| Formula | System | Functional | Remark | Bader charge of the reacting O atom at the transition state [e] | Bader charge of the reacting H atom at the transition state [e] | Bader charge of the reacting N atom at the transition state [e] |
|---|---|---|---|---|---|---|
| a-SiO2 with a surface OH coverage of 4.1 per nm² | reaction SiMe(NMe2)3 → SiC7H21N3(H)* (in which the surface's O-H bond parts, with what it took from the surface in brackets; SiMe(NMe2)3 = tris(dimethylamino)(methyl)silane), surface cell area 1.45 nm² | r²SCAN+rVV10 | one patch of a glass that a learned potential made; the reference surface relaxed to a lower form; the slab has a lower form | -1.50 | 0.58 | -1.45 |